Task: estimate the r2SCAN on HSE06 geometries result for F on C's site next to Mg on Si's site in 4H-SiC (P63mc) (4H polytype, charge 0, spin 1/2, on the hexagonal site of C and the quasi-cubic site of Si, about C1 symmetry, nucleus: Si with 4 C at 1.86 to 1.89 Å, 2.93 Å from the atom with the most spin) (remark: this charge is never the stable one; the isotropic part lacks core polarization).
Answer: isotropic ²⁹Si hyperfine coupling a -23.2 MHz and axial ²⁹Si hyperfine coupling b (A∥ = a + 2b) -1.96 MHz

Task: estimate the RPBE result for Sn diffusion along the Σ7 (21-30)[0001] symmetric tilt grain boundary in hcp Ru (remark: the same calculation in r2SCAN missed its lab check).
Answer: energy of the substitutional Sn above the most stable state of Sn there 0.00 eV, energy of the pair of substitutional Sn and a vacancy on Ru sites above the most stable state of Sn there 0.84 eV and energy of the Sn interstitial or interstitialcy above the most stable state of Sn there 1.87 eV

Task: estimate the r2SCAN result for the H-Ti pair (Hᵢ–Ti_{Hf}) in baddeleyite-type HfO₂ (charge 0, C1 symmetry, local vibrational mode: the highest of 3, mainly a stretch of O-H) (remark: rough, as the stretch pulls hard on its neighbours).
Answer: harmonic wavenumber 3340 cm-1, harmonic wavenumber (D in place of the defect's H) 2431 cm-1 and harmonic wavenumber (¹⁸O in place of ¹⁶O at an O 0.98 Å from the defect's H) 3329 cm-1

Q: What does PBEsol on HSE06 geometries give for the Cu-C pair (Cuᵢ–C_{O}) in alpha-quartz SiO₂ (charge +2, spin 1/2, about C1 symmetry, nucleus: Si with 3 O at 1.57 to 1.68 Å and 1 C at 1.84 Å, 1.84 Å from the atom with the most spin) (remark: may be spin-contaminated)?
A: The net spin on the atom (in its Voronoi cell) is 0.018 electrons.

Q: What does HSE06 ΔSCF on r2SCAN+rVV10 geometries give for a surface O atom (bonded to H and 2 Mg, and to Si of the adsorbate; donating an H bond to Cl; 0.3 Å above the adsorbate-free surface's top heavy atom; one of 2 alike) beside reacted SiH2Cl2 (split into SiH2 (on O) and 2 × Cl (with no bond to the surface)) on (111) facet of MgO, hydroxylated to 13.1 bridging OH per nm² (areal coverage of 1.09 per square nanometer) (remark: its lab check passed, but had no case like this; other products may be lower)?
A: The core-level O 1s binding energy (from the vacuum level of the adsorbate-free surface, calibrated to one measured line) is 534.87 eV and the core-level O 1s binding-energy shift (relative to the substrate's own line) is 2.79 eV.

Task: estimate the HSE06 result for the S-S pair (S_{N}–S_{N}) in AlN (charge -1, spin 1/2, about Cs symmetry, nucleus: S with 4 Al at 2.21 to 2.25 Å, part of the defect, 2.25 Å from the atom with the most spin).
Answer: quadrupole coupling eQVzz/h of ³³S 3.02 MHz, field-gradient asymmetry η 0.43 and net spin on the atom (in its Voronoi cell) 0.000 electrons

Q: What does LC-ωPBE-D3(BJ)/SMD//B3LYP-D4 give for the aqueous cleavage of the Si-C bond of Si(OH)3-CH3 (a cluster model of a low-k organosilicate) by OH⁻ (2 further explicit waters, etchant at 1 mol/L, associative path) (remark: this method missed its lab check; the change with temperature is unreliable; B3LYP-D4 and ωB97M-V disagree, so the saddle may be misplaced)?
A: The log10 of the Eyring rate per bond in s⁻¹ (80 °C, 1 mol/L of etchant) is -7.8.

Task: estimate the rev-vdW-DF2 result for the reaction Hf(N(CH3)2)2* + H* → Hf(N(CH3)2)* + HN(CH3)2* on Hf/N-terminated HfN(100) (remark: the saddle is only one stage's, and another may be higher; a much lower path may exist; DFT didn't follow the whole path).
Answer: Hf-N distance in the transition state (breaking bond) 2.23 Å, N-H distance in the transition state (forming bond) 1.41 Å, magnitude of the transition state's imaginary frequency (rigid slab) 1374 cm-1, net Bader charge on the adsorbate in the transition state 0.14 e and zero-point correction to the forward barrier -0.01 eV

Q: What does rev-vdW-DF2 give for CH₃N(CH₃)CH₂CH₂N on the Al-terminated (101̄1) surface of Ni₂Al₃?
A: The shortest bond from adsorbate N to surface Al is 1.94 Å, the longest C-N bond length within the adsorbate is 1.49 Å and the C-C bond length within the adsorbate is 1.52 Å.

Q: What does HSE06 give for the N-Ca pair (N_{O}–Ca_{Y}) in cubic Y₂O₃ (Ia3̄, #206) (defect charge +2, spin quantum number 1, Y lattice site coordinated to 6 O, ⟨d⟩ = 2.28 Å, point symmetry approx. C1) (remark: such values missed their lab check; not corrected for spin contamination)?
A: The zero-field splitting D (spin-spin part only) is 37546 MHz and the size of the zero-field splitting E (spin-spin part only) is 264 MHz.

Q: What does r2SCAN+rVV10//rev-vdW-DF2 give for the reaction CCC* → C2* + C* on Co/Si-terminated CoSi2(110) (remark: not checked against measurements)?
A: The reaction energy (each species adsorbed separately) is 0.35 eV.

Task: estimate the r2SCAN result for an O atom (bonded to 4 Zn; 2.80 Å from the defect) at an O vacancy holding one H (charge +1; as H on metal; the missing O was bonded to 2 Ga and 2 Zn; nearest metals Zn at 1.8 Å, Ga at 1.9 Å, Ga at 2.4 Å, Zn at 2.4 Å and Ga at 3.5 Å) in amorphous In-Ga-Zn-O (In:Ga:Zn = 1:3:6) (remark: such values missed their lab check; a learned potential made the glass; the sign means little, as η is near 1).
Answer: quadrupole coupling C_Q of ¹⁷O 1.82 MHz and field-gradient asymmetry η 0.95

Q: What does optB88-vdW//rev-vdW-DF2 give for the reaction Mo((CH3)3CN)2(N(CH3)2)2* → Mo(CH3C(CH2)(CH3)N)((CH3)3CN)(N(CH3)2)2* + H* on Si-terminated tetragonal MoSi2(112) precovered with 19.4 Mo per nm² (1.65 nm² surface supercell) (remark: the same calculation in rev-vdW-DF2 missed its lab check on clean surfaces' barriers)?
A: The energy of the transition state relative to the gas-phase reactant is -5.39 eV.

Q: What does r2SCAN give for Σ3 (111)[11̄0] symmetric tilt grain boundary of CsCl-structured NiAl with substitutional Ta on Ni sites (solute coverage 1.76 atoms/nm²)?
A: The shortest Ta-Al distance is 2.61 Å, the shortest Ta-Ni distance is 2.65 Å, the Bader charge of the Ta solute is -0.38 e and the expansion normal to the boundary, relative to the clean one is 0.10 Å.

Task: estimate the r2SCAN result for an O atom (bonded to 1 In and 2 Ga; 2.77 Å from the defect) at interstitial H (charge -1; as H on metal; nearest metals Ga at 1.5 Å, Ga at 2.6 Å, Ga at 2.6 Å, In at 2.9 Å and Zn at 3.2 Å) in amorphous In-Ga-Zn oxide (In:Ga:Zn = 1:4:1) (remark: not checked against measurements; a learned potential made the glass; usually not the lowest form at this charge; includes a lasting rearrangement of the glass; without the cell's charged background, about 0.2 eV higher per unit of positive charge; with the core hole its sign may differ).
Answer: initial-state O 1s binding-energy shift (relative to its element's mean in the defect-free film) -0.18 eV and initial-state O 1s binding-energy shift (relative to the same atom without the defect) 0.00 eV

Task: estimate the HSE06 result for Mg on Hf's site next to Y on Hf's site in HfZrO4 (Pc) (polar orthorhombic phase, Hf and Zr in alternate (001) planes, charge 0, spin 1/2, about C1 symmetry, nucleus: Zr with 7 O at 2.05 to 2.27 Å, 2.09 Å from the atom with the most spin) (remark: a lower, rearranged state exists; the isotropic part is numerically unsure by about 3 MHz; the isotropic part lacks core polarization).
Answer: principal ⁹¹Zr hyperfine value (smallest in size) 13.2 MHz, principal ⁹¹Zr hyperfine value (middle in size) 13.9 MHz and principal ⁹¹Zr hyperfine value (largest in size) 14.9 MHz

Q: What does RPBE give for Mn_Ti at the coincidence-site interface between C54 TiSi₂(001) and bcc-Ta(110) (solute coverage of one atom per 1.18 nm², 6 surface cells matched to 15, twisted by 10.7°, Ta under 1.6% and 0.2% strain, shortest axis taken as a and longest as c) (remark: the same calculation in r2SCAN missed its lab check; an idealized interface, with no sites tried inside the Ta; the conductor would break within itself first)?
A: The Rice-Wang change in the work of separation per solute atom (negative if embrittling) (solute on the TiSi2 fracture surface) is -0.06 eV.

Task: estimate the transition-state theory on r2SCAN+rVV10 result for B_1 on Mo(211) (remark: this method missed its lab check on barriers; the slab's magnetism may be an artefact).
Answer: rate per path of hopping in the easiest direction (25 °C) 0.018 s⁻¹, rate per path of hopping in the easiest direction (100 °C) 16 s⁻¹, rate per path of hopping in the easiest direction (250 °C) 38000 s⁻¹ and rate per path of hopping in the easiest direction (400 °C) 2.8e+06 s⁻¹

Q: What does HISS give for O_i point defect near the interface of a-HfO₂ on a-In₃GaZn₂O₈ (d = 5.1 Å from interface 1 into a-HfO₂, first shell: 2 Hf / 1 O (charge 0), 3 Hf (charge -2)) (remark: one site in one model; the same calculation in HSE06 missed its lab check)?
A: The transition level above valence band of amorphous In3GaZn2O8 (0/-2) is 1.60 eV.

Task: estimate the HISS result for Ga on As's site near the interface of Al2O3 on As-terminated GaAs(001) (3.4 Å into the GaAs from interface 2, the lower As-terminated (001) face of GaAs against Al2O3, at a site bonded to 4 Ga, Fermi level at the VBM of GaAs, against α-Ga and grey As) (remark: one site in one model; a hybrid's energy for a metal is a doubtful reference; not checked against measurements).
Answer: formation energy (charge -1) 2.96 eV and formation energy (charge -2) 3.95 eV

Task: estimate the HSE06 on r2SCAN geometries result for Si_P at the Ga core of the 30° Shockley partial dislocation in GaP (F4̄3m, #216) (Burgers vector 1/6⟨112⟩, line along ⟨110⟩, glide plane (111), core structure: glide set, with its core atoms paired along the line, one defect per 15.4 Å of line) (remark: not checked against measurements; includes the potential of a charged line, which depends on the cell).
Answer: transition level above the bulk valence band (+1/-1, at the core) 1.02 eV

Task: estimate the r2SCAN+rVV10 result for the etch step (*Si)(*SiF)SiF2 + Br(g) → (*Si)SiBrF2 + *SiF• (Br• breaking the Si-Si chain bond; once the site has reacted with 1 F2) on Si(110) whose top-layer Si atoms each carry one F (surface unit cell of 1.25 nm²) (remark: not checked against measurements; without the halogen atom's spin-orbit coupling).
Answer: reaction energy (from the separated reactants to the product) -1.23 eV

Q: What does RPBE//rev-vdW-DF2 give for the reaction Ni(EtCp)2* + O* → Ni(EtCp)* + cyclo[C(CH2CH3)(O)CHCHCHCH]* on Ni(111) (remark: the path may rise further; only an estimate, as no saddle converged)?
A: The activation barrier from the separately adsorbed reactants is 0.95 eV.

Task: estimate the rev-vdW-DF2 result for SiHF(ads) on Ir(100) (remark: this method missed its lab check).
Answer: formation energy (against HF(g), SiH4(g) and H2(g)) -3.18 eV

Q: What does RPBE//rev-vdW-DF2 give for the Ni(CH₂CHCH₂)₂* → Ni(CH₂CHCH₂)(CH₂CHCH)* + H* elementary reaction on Si-terminated NiSi₂ ((111) facet) with an H precoverage of 7.8 per nm² (1.15 nm² surface supercell) (remark: the layer rearranges into a higher form than its reference, and a lower one may exist; the barrier may be too high, as the path starts above the reactants' lowest state)?
A: The activation barrier from the adsorbed reactant is 1.85 eV.

Q: What does r2SCAN give for antipolar orthorhombic (Pbca) HfO2 with Y on 3.12% of the cation sites and P on 3.12% of the cation sites (stress-free, one quasi-random Hf30YPO64 cell) (remark: not checked against measurements)?
A: The energy relative to the polar Pca21 phase is 0.7 meV per formula unit.

Q: What does HSE06 (partly with r2SCAN force constants) + T-matrix and Boltzmann transport give for a Fe interstitial defect in cubic BN (q = -1, S = 1/2, n_def = 1 × 10²⁰ cm⁻³, no scattering by free electrons or holes) (remark: the same calculation in r2SCAN missed its lab check on dopants that give free carriers; the defect's scattering is probably a little low; leaves out scattering by the defect's spin or reorientation; may not be converged in the phonon mesh; from a small supercell, whose images affect the defect strongly)?
A: The lattice thermal conductivity at 300 K (free paths limited by boundaries to 20 nm) is 48.2 W/(m K), the lattice thermal conductivity at 300 K (free paths limited by boundaries to 100 nm) is 96.4 W/(m K) and the lattice thermal conductivity at 300 K (free paths limited by boundaries to 1000 nm) is 146 W/(m K).

Q: What does HSE06 give for the H-Ga pair (Hᵢ–Ga_{As}) in GaAs (N↑ − N↓ equivalent to 0 μB at q = +1 and 1 μB at q = 0) (remark: the spin is unsure; such values missed their lab check)?
A: The relaxation energy (charge +1, from the geometry of charge 0) is 0.21 eV, the Huang Rhys factor (charge +1, from the geometry of charge 0) is 17, the effective phonon energy (charge +1, along the +1/0 configuration coordinate) is 12 meV, the relaxation energy (charge 0, from the geometry of charge +1) is 0.49 eV, the Huang Rhys factor (charge 0, from the geometry of charge +1) is 24 and the effective phonon energy (charge 0, along the +1/0 configuration coordinate) is 20 meV.

Q: What does r2SCAN give for an O atom (bonded to 2 In and 2 Ga; to 2 In and 1 Ga without the defect; 2.86 Å from the defect) at interstitial H (charge -1; as H on metal; nearest metals Zn at 1.6 Å, In at 1.9 Å, In at 3.0 Å, In at 3.4 Å and In at 3.5 Å) in amorphous In-Ga-Zn-O (In:Ga:Zn = 3:1:1) (remark: such values missed their lab check; a learned potential made the glass; usually not the lowest form at this charge)?
A: The quadrupole coupling C_Q of ¹⁷O is 3.13 MHz and the field-gradient asymmetry η is 0.57.

Task: estimate the G0W0@ωB97X-D3(BJ)//ωB97X-D3(BJ) result for gaseous TiCl3(dmae) (name: trichloro(2-dimethylaminoethoxo)titanium) (remark: not checked against measurements).
Answer: binding energy of occupied level 13 (counted from the highest, with levels of like energy grouped) 15.1 eV, binding energy of occupied level 14 (counted from the highest, with levels of like energy grouped) 15.6 eV, binding energy of occupied level 15 (counted from the highest, with levels of like energy grouped) 16.3 eV, binding energy of occupied level 16 (counted from the highest, with levels of like energy grouped) 16.8 eV, binding energy of occupied level 17 (counted from the highest, with levels of like energy grouped) 17.6 eV and binding energy of occupied level 18 (counted from the highest, with levels of like energy grouped) 20.2 eV

Task: estimate the r2SCAN result for an In atom (neighbours O at 2.11, 2.21, 2.22, 2.23, 2.45 and 2.51 Å; H at 1.92 Å; nearest metal In at 3.33 Å; 1.92 Å from the defect) at an O vacancy with one H 3.8 Å away (charge -1; as H on metal; the missing O was bonded to 3 In; the metals nearest to the vacant site are In at 1.8 Å, In at 1.9 Å, In at 2.2 Å, In at 3.5 Å and In at 3.5 Å) in amorphous In₂O₃ (remark: such values missed their lab check, which had only other elements; a learned potential made the glass; it may ionize in a larger cell; metals trap two of the electrons, and in HSE06 such forms are almost never as stable as charge +1).
Answer: quadrupole coupling C_Q of ¹¹⁵In 211 MHz and field-gradient asymmetry η 0.47

Task: estimate the ωB97M-V/SMD//B3LYP-D4 result for Si-N bond scission by aqueous H₃PO₄ in SiF₃-N(SiH₃)₂ (a model cluster for Si3N4) (2 added explicit waters, c(etchant) = 1 mol/L, along the associative path) (remark: this method missed its lab check; ωB97M-V's Si-N barriers are far below those from measured etch rates).
Answer: gas-phase electronic part of the Gibbs energy barrier at 25 °C -87.0 kJ/mol, continuum solvation part of the Gibbs energy barrier at 25 °C 69.1 kJ/mol, zero-point part of the Gibbs energy barrier at 25 °C 3.0 kJ/mol, thermal enthalpy part of the Gibbs energy barrier at 25 °C 2.9 kJ/mol and entropic (-TΔS) part of the Gibbs energy barrier at 25 °C 49.0 kJ/mol